Al₉NiPt₅ (R3, no. 146) by GAM => E_f -0.48 eV atom⁻¹